DFT results

When a defect pair of a nitrogen interstitial and a substitutional fluorine impurity at the oxygen site in monoclinic HfO2 is calculated with DFT-HSE06 (remark: F_O–N_i(-2) can rearrange into a lower defect; F_O–N_i can rearrange into a lower defect; shallow levels aren't counted), the lowest stable charge state q_min is -2 e.